| Crystal | Symmetry | Case | Functional | Remark | Result |
|---|---|---|---|---|---|
| clean Ta(110) | - | surface Ta atom (bonded to H and 10 Ta, and to C and Ga of the adsorbate; 0.1 Å above the adsorbate-free surface's top heavy atom) beside reacted GaMe3 (split into CH3Ga (on Ta) and 2 × CH3 (on Ta)), surface coverage 0.81 nm⁻² | r2SCAN ΔSCF on r2SCAN+rVV10 geometries | its lab check passed, but had no case like this; other products may be lower | Ta 4f7/2 core-level binding energy relative to EF (calibrated against one experimental peak) 21.97 eV; ΔBE(Ta 4f7/2) vs. the substrate peak 0.41 eV; Ta 4f7/2 CLS in the initial-state approximation, relative to the substrate peak 0.45 eV; ΔBE_final(Ta 4f7/2) vs. substrate peak -0.04 eV |
| hydroxylated m-HfO2(-111) with 2.3 terminal and 2.3 bridging OH groups per nm² | - | band of the Hf-O stretch of OH bonded to Hf (one mode per cell) at the reacting site before the step O-H* + SiCl4 → O-SiCl3* + HCl, slab model with a cell area of 1.3 nm² | PBEsol | such values missed their lab check in r2SCAN+rVV10; less sure, as it couples to atoms that were held | harmonic vibrational wavenumber ν̃ 513 1/cm |
| MoO2Cl2/(2×2)-O/Pt(111) with a quarter monolayer of fcc-site O | - | 0.94 intact molecules per nm² | r2SCAN+rVV10 | the program warned about an electronic state; a bond of the surface opens | net QTAIM charge of the adsorbate 0.04 e; Φ(with adsorbate) − Φ(without adsorbate) 0.31 eV |
| Mo interstitial in a-Zn2SiO4 | - | +3 charge state, average over supercells | DD-PBE0 on r2SCAN geometries | not checked against measurements; a learned potential made the glass | migration barrier over 10 Å from the lowest-energy site 3.41 eV |
| the gas-phase ligand exchange Ta(CH3O)5 + Zn(C2H5)2 → Ta(C2H5)(CH3O)4 + Zn(C2H5)(CH3O) | - | - | collision-limit rate theory on ωB97M-V//ωB97X-D3(BJ) | not checked against measurements; no saddle was found, and the real rate may be far lower | log₁₀ of an upper limit to the reaction efficiency per collision at 100 °C in the high-pressure limit -9.8; log₁₀ of an upper limit to the reaction efficiency per collision at 200 °C in the high-pressure limit -7.6; log₁₀ of an upper limit to the reaction efficiency per collision at 300 °C in the high-pressure limit -6.1; log₁₀ of an upper limit to the reaction efficiency per collision at 400 °C in the high-pressure limit -5.1 |
| HCOOH* dissociation into HCO* and OH* on F-precovered Ir(211) (12.8 F/nm²) | - | periodic surface cell of 1.09 square nanometres | optB88-vdW//rev-vdW-DF2 | the same calculation in rev-vdW-DF2 missed its lab check on clean surfaces' barriers; the barrier may be too high, as the path starts above the reactants' lowest state; the layer rearranges into a higher form than its reference, and a lower one may exist | activation barrier relative to the adsorbed reactant 1.89 eV; energy of the activated complex relative to the reactant in the gas phase 0.70 eV; transition-state destabilisation relative to the clean surface, both energies referenced to the gas (positive = less stable) 1.35 eV |
| InAl3P4 | P-43m | Ba on Al's site, an ordered alloy | r2SCAN with HSE06 band edges | a further charge may be stable; this method missed its lab check | maximum stable charge state 2 e; lower end of the stable charge-state range -1 e |
| adsorbate-free GaAs(001)-β2(2×4) | - | reaction Si2H6(g) → SiH3* + SiH3* (dissociative adsorption; SiH3 goes to the Ga atom and SiH3 to the As atom) at a threefold atom at the trench's edge and the dimer atom that it bears (bare Ga and bare As), 2.55 nm² simulation cell | transition-state theory on HSE06-D3(BJ)//r2SCAN+rVV10 | r2SCAN+rVV10 missed its lab check on barriers | log10 of the reaction rate per free site in s⁻¹ from the gas at 1 Torr and 400 °C -3.1; log10 of the reaction rate per free site in s⁻¹ from the gas at 1 Torr and 550 °C -2.1; log10 of the reaction rate per free site in s⁻¹ from the gas at 1 Torr and 700 °C -1.4; log10 of the rate coefficient in s⁻¹ for crossing the barrier out of the adsorbed state at 400 °C 1.7; log10 of the rate coefficient in s⁻¹ for crossing the barrier out of the adsorbed state at 550 °C 3.7; log10 of the rate coefficient in s⁻¹ for crossing the barrier out of the adsorbed state at 700 °C 5.0 |
| B2Nb | P6/mmm, #191 | Bi-for-Nb substitution | r2SCAN | - | Bi Bader charge 1.13 e; magnetic moment on the Bi atom 0 μ_B; defect relaxation volume 11.3 Å^3; shortest Bi-B interatomic distance 2.53 Å; shortest Bi-Nb interatomic distance 3.14 Å |
| CuInP2S6-type monolayer of CuGaP2Se6 in its polar form | - | the polar form is taken with its dipole pointing up, in an applied vertical field D/ε0, positive upward, atoms held fixed, steps are vacuum above minus below, without the applied field's own drop | LDA | not checked against measurements | Δφ (D/ε0 = -2 V/nm) -770.0 mV; Δφ (D/ε0 = -1 V/nm) -219.9 mV; Δφ (D/ε0 = -0.4 V/nm) 110.4 mV; Δφ (D/ε0 = 0 V/nm) 330.4 mV; Δφ (D/ε0 = 0.4 V/nm) 550.4 mV; Δφ (D/ε0 = 1 V/nm) 880.4 mV |
| Pb-doped Sr5Ti4O13 (Ruddlesden-Popper phase, 4 Sr replaced per 2 formula units) | - | minimum-energy arrangement found, unstressed, SG P-1, Ruddlesden-Popper parent axes a ≤ b, single domain, T = 0 K, fixed strain | LDA | the same calculation in r2SCAN+rVV10 missed its lab check | smallest eigenvalue of the static dielectric tensor 100; second-largest principal static dielectric constant 171; largest principal component of the total (electronic + ionic) static dielectric tensor 191 |
| Si | - | Bi at a substitutional site neighboring interstitial Si, total spin moment of 1 μB in the 0 charge state and 0 μB in the -1 charge state | HSE06 + one-dimensional multiphonon theory | it has rearranged away from the named sites; other routes probably dominate; such values missed their lab check badly, and real capture can be far faster | electron capture cross section by direct multiphonon emission at 300 K for the defect in charge state 0 1.3e-17 cm²; electron capture cross section by direct multiphonon emission at 150 K for the defect in charge state 0 1.7e-18 cm²; electron capture cross section by direct multiphonon emission at 450 K for the defect in charge state 0 4.9e-17 cm²; electron capture coefficient Cn at 300 K by direct multiphonon capture, initial charge state 0 2.6e-10 cm³/s; thermal activation energy of σn near 300 K, electron capture at q = 0 0.08 eV |
| WSi2 | - | step along [1-11] on the (110) surface, C11b structure, unreconstructed, one layer high | PBEsol | not checked against measurements; not resolved from the numerical error | prefactor A of the repulsive energy per unit length A/w² between steps a distance w apart -94 meV Å |
| Al3Ni2 | P-3m1, #164 | vacancy-mediated vanadium diffusion, substitutional on the Al site, paired with V_Al | optB86b-vdW on r2SCAN geometries | the same calculation in r2SCAN missed its lab check; an upper bound | activation energy of diffusion at a fixed vacancy concentration 0.60 eV |
| amorphous InGaZnO4 of low density (5.24 g/cm³) | - | Ga atom (neighbours O at 1.83, 1.83 and 1.84 Å; nearest metal Zn at 2.89 Å; 1.68 Å from the defect) with the most spin in its sphere at an O vacancy with one H 2.5 Å away (charge 0; as H on metal; the missing O was bonded to 1 Ga and 2 Zn; the metals nearest to the vacant site are Ga at 1.7 Å, Zn at 1.8 Å, Zn at 2.2 Å, Ga at 3.5 Å and Zn at 3.6 Å) | r2SCAN | a learned potential made the glass; this form is never the stable one in HSE06 | Ns↑ − Ns↓ in the atom's PAW sphere 0.055 electrons; p-projected spin density integrated over the atomic PAW sphere 0.085 electrons; d contribution to the atomic spin moment inside the PAW sphere 0.011 electrons |
| AlN | - | Ca-for-Al substitution neighboring a Ga-for-Al substitution, charge 0, spin 1/2, about C1 symmetry, nucleus: Al with 4 N at 1.86 to 1.90 Å, 1.9 Å from the atom with the most spin | PBEsol on HSE06 geometries | the isotropic part lacks core polarization | a_iso(²⁷Al) -19.1 MHz; ²⁷Al dipolar hyperfine coupling b (A∥ = a_iso + 2b) 0.48 MHz |
| α-Al2O3 | R-3c, #167 | La-for-Al substitution neighboring the H interstitial, most stable configuration of each charge state | HSE06 | not checked against measurements | change in charged-state formation energy at EF = VBM, q = +1, hydrostatic ΔV/V = -1.5% 509 meV; change in charged-state formation energy at EF = VBM, q = +1, hydrostatic ΔV/V = +1.5% -498 meV; ΔE_form (-2% biaxial strain, (001) plane, q = +1, EF at VBM) 1394 meV; ΔE_form (+2% biaxial strain, (001) plane, q = +1, EF at VBM) -1105 meV; change in defect formation energy at -1% strain under uniaxial stress along [100] for charge state +1, most favorable orientation, Fermi level at the VBM 216 meV; change in defect formation energy at +1% strain under uniaxial stress along [100] for charge state +1, most favorable orientation, Fermi level at the VBM -216 meV |
| the transition state of the gas-phase protolysis SiH(CH3)3 + PH3 → CH3Si(CH3)2PH2 + H2 | - | singlet path | ωB97X-D3(BJ) | - | length of the Si-H bond being cleaved 1.92 Å; Mayer bond order for the Si-H bond being cleaved 0.39; length of the H-P bond being cleaved 1.51 Å; Mayer bond order for the H-P bond being cleaved 0.72; Si-P distance (forming bond) 2.35 Å; Mayer bond order (MBO) of the Si–P bond being formed 0.82 |
| reaction Rh(CH2CHCH2)3(g) + AlH(CH3)2(g) → RhAl(s) + 11/3 CH3CHCH2(g) | - | - | RPBE//rev-vdW-DF2 | this method missed its lab check, putting depositions too far uphill | ΔEel for the reaction -4.30 eV; ΔG_rxn (200 °C, each gas at 1 bar) -5.42 eV; ΔG_rxn (300 °C, each gas at 1 bar) -5.67 eV; ΔG_rxn (400 °C, each gas at 1 bar) -5.92 eV |
| clean Re(0001) | - | ordered monolayer of the phosphonic acid C12H27O3P (R-PO(OH)2 → RPO3H* + ½ H2, R = dodecyl) | r2SCAN+rVV10 on rev-vdW-DF2 geometries | not checked against measurements; a small difference, which magnifies errors | ΔE per added molecule (3.81 → 4.36 molecules/nm², ΔE < 0 favorable) -4.2 eV; ΔE per added molecule (4.36 → 5.08 molecules/nm², ΔE < 0 favorable) -3.5 eV |
| sphalerite (SZn) | - | B interstitial, minimum-energy geometry along the jump path | PBEsol | a rival form or path lies close; not checked against measurements | Ω_rel for q = -1 with EF at the valence-band maximum 15.9 Å^3; relaxation volume for q = -1, EF at the CBM 7.2 Å^3 |
| amorphous In-Ga-Zn oxide (In:Ga:Zn = 3:2:1) | - | O atom (bonded to 1 In and 2 Ga; 3.11 Å from the defect) at interstitial H (charge -1; as H on metal; nearest metals Ga at 1.7 Å, Ga at 1.9 Å, Ga at 2.8 Å, Ga at 2.9 Å and In at 3.3 Å) | r2SCAN | not checked against measurements; a learned potential made the glass; usually not the lowest form at this charge; without the cell's charged background, about 0.2 eV higher per unit of positive charge; with the core hole its sign may differ | initial-state ΔBE(O 1s) vs. the O mean in the defect-free film -0.11 eV; initial-state ΔBE(O 1s) vs. the same atom without the defect -0.20 eV |
| amorphous Si3N4 with 4.3 NH2/nm² and 4.3 NH/nm² | - | band of the scissor of NH2 bonded to Si (4 modes per cell) at the reacting site before the step N-H* + SiMe3(NMe2) → N-SiMe3* + HNMe2, slab model with a cell area of 1.2 nm² | rev-vdW-DF2 | not checked against measurements; one small patch, and a learned potential made the glass | surface-normal component of the infrared intensity per cell 88 km/mol |
| a-Al3O3N | - | reaction Al-O + HBr → Al-Br + H-O of one molecule with one Al-O bond, lowest obtained in a survey of bonds of the same type | PBE0-D3(BJ) on r2SCAN+rVV10 geometries | the same calculation in r2SCAN+rVV10 missed its lab check on reaction energies; a learned potential made the glass; the search is unsure in glasses with a metal | energy change on reaction, starting from the free gas and the gas-free glass (negative when favoured) 0.32 eV |